DFT results

chalcopyrite copper gallium disulfide | r2SCANh | theoretical band gap: 1.97 eV; vs measured: band gap = 2.4 eV (chalcopyrite, direct)